First-principles data

PBEsol gives Pt at the (11-21)[1-100] symmetric tilt grain boundary of hcp Ru (area per solute atom of 0.84 nm²) (remark: only its sign in r2SCAN was checked against measurements) a Rice-Wang embrittlement energy per solute atom, signed negative for embrittlers and positive for cohesion enhancers, solute at its lowest-energy site on either fracture surface of -0.74 eV.

RPBE on r2SCAN geometries gives the Ir_Mo defect in MoN (molybdenum nitride) (Pnma) (chemical-potential range limited by precipitation of the pure elements or by vacancies forming spontaneously, without other compounds as competing phases) (remark: not checked against measurements; the perfect host can distort, which makes this less sure) an Ir impurity formation energy in the Mo-rich limit, referenced to bulk Ir of 3.19 eV and an Ir impurity formation energy in the N-rich limit, referenced to bulk Ir of 2.75 eV.

r2SCAN on r2SCAN+rVV10 geometries predicts that a surface Pd atom (bonded to 9 Pd, and to 2 C of the adsorbate; 0.1 Å above the adsorbate-free surface's top heavy atom; one of 2 alike) beside intact adsorbed pyridine on adsorbate-free Pd (111) facet (surface concentration Γ = 0.95 nm⁻²) has an initial-state Bader charge of Pd (no core hole) of 0.07 e and an atoms-in-molecules (AIM) charge on Pd with the core vacancy present and its charge counted of 0.24 e.

PBEsol on HSE06 geometries predicts that the V_Si–N_C complex in zinc blende CSi (3C polytype, charge -1, spin 1, about C3v symmetry, nucleus: Si with 4 C at 1.82 to 1.91 Å, 1.82 Å from the atom with the most spin, mean of 3 alike) has a net unpaired spin inside the atomic Voronoi polyhedron of 0.008 electrons.

rev-vdW-DF2 predicts that the band of the O-H stretch of weakly hydrogen-bonded OH bonded to Si (one mode per cell) at the reacting site before the step O-SiMe3* + MgCp2 → O-Mg(C5H5)* + Si(C5H5)Me3 (earlier: SiMe3(NMe2) binds at O-H and loses NMe2 as HNMe2) on hydroxylated α-cristobalite SiO2(101) (single silanols, 4.9 OH/nm²) (1.6 nm² per periodic cell) has an average length of the stretching bonds of 0.976 Å.

r2SCAN molecular dynamics gives the recoil ejection of Mg from the surface of initially bare MgO(100), then modified (O replaced by 2 F: 11.4 per nm²) (kick along the outward normal to the Mg atom, which has 5 Mg-F bonds to the surface and lies 0.45 Å below the highest atom, 1.41 nm² cell at 0 K, one trajectory after a recoil of 15.9 eV) a force on magnesium directed back towards the surface at 4.84 fs of 2.12 eV/Å, a force on magnesium directed back towards the surface at 9.85 fs of 4.14 eV/Å, a force on magnesium directed back towards the surface at 14.33 fs of 5.63 eV/Å, a force on magnesium directed back towards the surface at 20.39 fs of 5.25 eV/Å, a force on magnesium directed back towards the surface at 27.55 fs of 3.89 eV/Å and a force on magnesium directed back towards the surface at 34.56 fs of 2.66 eV/Å.

TASK on r2SCAN geometries gives Si:Mn (Fd-3m, [Mn] = 7.7×10²⁰ cm⁻³, 1.56% of Si sites) (ordered neutral dopants, r2SCAN lattice parameters of the pristine host, site symmetry -43m, spin-orbit coupling neglected) (remark: not checked against measurements; its carriers are neither clearly free nor bound) a ΔE_CBM (doped minus undoped, host cores aligned) of 0.067 eV, a spectral weight retained by the conduction band edge of 93 %, a fraction of the conduction band edge state on manganese of 6.7 % and a spin splitting at the bottom of the conduction band (E_minority − E_majority) of -0.077 eV.

optB88-vdW on rev-vdW-DF2 geometries predicts that an ordered monolayer of the phosphonic acid C18H39O3P (R-PO(OH)2 → RPO3* + H2, R = octadecyl) on Pt(111) (clean surface) (packing density 5 molecules/nm², 1 per supercell) (remark: not checked against measurements) has a ΔE_rxn per molecule (vs uncoated surface + gas, negative if favourable) of -1.88 eV.

r2SCAN+rVV10 predicts that the reaction B-N + HCl → B-Cl + H-N of one molecule with one B-N bond in sp²-bonded amorphous BN (one representative bond, d(B–N) = 1.47 Å, forming ∠B–N–B = 110° and 122°, attacked B bound to 3 N, leaving N to 3 B) (remark: the glass is a bond-switching model; the molecule splits at another bond first) has a ZPE correction to the reaction energy (from the gas-phase molecule and pristine glass) of 0.13 eV.

HSE06 on r2SCAN geometries gives an O atom (bonded to 2 Ga and 1 Zn; 3.39 Å from the defect) at an O vacancy (charge +2; the missing O was bonded to 2 Ga and 1 Zn; nearest metals Zn at 2.5 Å, Ga at 2.9 Å, Ga at 2.9 Å, Zn at 2.9 Å and Ga at 3.1 Å) in amorphous Ga-Zn-O with Ga:Zn = 1:1 (remark: such values missed their lab check; a learned potential made the glass; includes a lasting rearrangement of the glass) a ¹⁷O QCC (C_Q) of 5.99 MHz.

PBEsol gives an anatase TiO2 supercell of 16 formula units with 1 Nd substituting for Ti and 1 F for O (energetically preferred among sampled configurations, mechanically free, P1 structure, axes a ≤ b of the anatase parent cell) (remark: the same calculation in PBEsol on the r2SCAN+rVV10 structure missed its lab check) an ε∞ along a of 6.26, a b-axis optical permittivity of 6.45 and a c-axis electronic dielectric constant of 5.93.

optB88-vdW//rev-vdW-DF2 gives CH3CH2OH* → CH2CH2OH* + H* on Rh(111) at a MeCp precoverage of 1.9 nm⁻² (slab cell with a surface area of 1.57 nm²) (remark: the same calculation in rev-vdW-DF2 missed its lab check on clean surfaces' barriers) an Ea from the adsorbed reactant of 0.84 eV and a transition-state energy relative to the separately adsorbed products of 0.74 eV.